Computed values

compound, method, remark, result
interstitial H in amorphous In-Ga oxide (In:Ga = 3:1), DD-PBE0 + transition-state theory with r2SCAN prefactors, "a learned potential made the glass; the activation energy is too high, to judge by measurements", "sample-to-sample standard deviation of the diffusion activation energy, charge +1, 100–400 °C 0.22 eV"
interstitial H in amorphous In-Ga-Zn oxide (In:Ga:Zn = 10:1:1), HISS + transition-state theory with r2SCAN prefactors, "a learned potential made the glass; the activation energy is too high, to judge by measurements", "sample-to-sample standard deviation of the diffusion activation energy, charge +1, 100–400 °C 0.20 eV"
oxygen vacancy in amorphous In–Ga–Zn–O (In:Ga:Zn = 3:2:1), HISS + transition-state theory with r2SCAN prefactors, a learned potential made the glass; not checked against measurements, "sample-to-sample standard deviation of the diffusion activation energy, charge +2, 100–400 °C 0.22 eV"
oxygen vacancy in amorphous In–Ga–Zn–O (In:Ga:Zn = 1:3:2), HSE06 (relaxed in HSE06) + transition-state theory with r2SCAN prefactors, a learned potential made the glass; not checked against measurements, "sample-to-sample standard deviation of the diffusion activation energy, charge +2, 100–400 °C 0.22 eV"
oxygen vacancy in amorphous gallium–zinc oxide (Ga:Zn atomic ratio 1:1), r2SCAN + transition-state theory, a learned potential made the glass; not checked against measurements, "sample-to-sample standard deviation of the diffusion activation energy, charge +2, 100–400 °C 0.24 eV"
H interstitial in amorphous In2O3, HSE06 (relaxed in HSE06) + transition-state theory with r2SCAN prefactors, "a learned potential made the glass; the activation energy is too high, to judge by measurements", "sample-to-sample standard deviation of the diffusion activation energy, charge +1, 100–400 °C 0.09 eV"
oxygen vacancy in amorphous In–Ga–Zn–O (In:Ga:Zn = 2:1:1), HISS + transition-state theory with r2SCAN prefactors, a learned potential made the glass; not checked against measurements, "sample-to-sample standard deviation of the diffusion activation energy, charge +2, 100–400 °C 0.30 eV"
"hydrogen interstitial (H_i) in low-density amorphous InGaZnO4, density 4.75 g/cc", HISS + transition-state theory with r2SCAN prefactors, "a learned potential made the glass; the activation energy is too high, to judge by measurements", "sample-to-sample standard deviation of the diffusion activation energy, charge +1, 100–400 °C 0.24 eV"
an O vacancy in amorphous In-Ga oxide (In:Ga = 2:1), DD-PBE0 + transition-state theory with r2SCAN prefactors, a learned potential made the glass; not checked against measurements, "sample-to-sample standard deviation of the diffusion activation energy, charge +2, 100–400 °C 0.17 eV"
oxygen vacancy in amorphous In–Ga–Zn–O (In:Ga:Zn = 5:1:6), HISS + transition-state theory with r2SCAN prefactors, a learned potential made the glass; not checked against measurements, "sample-to-sample standard deviation of the diffusion activation energy, charge +2, 100–400 °C 0.20 eV"
oxygen vacancy in amorphous In–Ga–Zn–O (In:Ga:Zn = 4:1:1), r2SCAN + transition-state theory, a learned potential made the glass; not checked against measurements, "sample-to-sample standard deviation of the diffusion activation energy, charge +2, 100–400 °C 0.28 eV"
"H_i defect in amorphous In-Ga-Zn oxide, cation ratio In:Ga:Zn = 1:1:2", HSE06 (relaxed in HSE06) + transition-state theory with r2SCAN prefactors, "a learned potential made the glass; the activation energy is too high, to judge by measurements", "sample-to-sample standard deviation of the diffusion activation energy, charge +1, 100–400 °C 0.17 eV"
an O vacancy in amorphous In-Ga-Zn oxide (In:Ga:Zn = 1:1:4), r2SCAN + transition-state theory, a learned potential made the glass; not checked against measurements, "sample-to-sample standard deviation of the diffusion activation energy, charge +2, 100–400 °C 0.12 eV"
"H_i defect in amorphous In-Ga-Zn oxide, cation ratio In:Ga:Zn = 1:2:1", HSE06 (relaxed in HSE06) + transition-state theory with r2SCAN prefactors, "a learned potential made the glass; the activation energy is too high, to judge by measurements", "sample-to-sample standard deviation of the diffusion activation energy, charge +1, 100–400 °C 0.18 eV"
oxygen vacancy in amorphous indium–zinc oxide (In:Zn atomic ratio 1:3), HSE06 (relaxed in HSE06) + transition-state theory with r2SCAN prefactors, a learned potential made the glass; not checked against measurements, "sample-to-sample standard deviation of the diffusion activation energy, charge +2, 100–400 °C 0.27 eV"
"H_i defect in amorphous In-Ga-Zn oxide, cation ratio In:Ga:Zn = 2:2:1", HISS + transition-state theory with r2SCAN prefactors, "a learned potential made the glass; the activation energy is too high, to judge by measurements", "sample-to-sample standard deviation of the diffusion activation energy, charge +1, 100–400 °C 0.17 eV"
interstitial H in amorphous Ga-Zn oxide (Ga:Zn = 5:1), DD-PBE0 + transition-state theory with r2SCAN prefactors, "a learned potential made the glass; the activation energy is too high, to judge by measurements", "sample-to-sample standard deviation of the diffusion activation energy, charge +1, 100–400 °C 0.33 eV"
oxygen vacancy in amorphous indium–gallium oxide (In:Ga atomic ratio 1:5), HSE06 (relaxed in HSE06) + transition-state theory with r2SCAN prefactors, a learned potential made the glass; not checked against measurements, "sample-to-sample standard deviation of the diffusion activation energy, charge +2, 100–400 °C 0.26 eV"
"H_i defect in amorphous In-Ga-Zn oxide, cation ratio In:Ga:Zn = 2:1:3", DD-PBE0 + transition-state theory with r2SCAN prefactors, "a learned potential made the glass; the activation energy is too high, to judge by measurements", "sample-to-sample standard deviation of the diffusion activation energy, charge +1, 100–400 °C 0.13 eV"
oxygen vacancy in amorphous In–Ga–Zn–O (In:Ga:Zn = 3:1:2), r2SCAN + transition-state theory, a learned potential made the glass; not checked against measurements, "sample-to-sample standard deviation of the diffusion activation energy, charge +2, 100–400 °C 0.19 eV"
oxygen vacancy in amorphous indium–gallium oxide (In:Ga atomic ratio 1:1), HISS + transition-state theory with r2SCAN prefactors, a learned potential made the glass; not checked against measurements, "sample-to-sample standard deviation of the diffusion activation energy, charge +2, 100–400 °C 0.32 eV"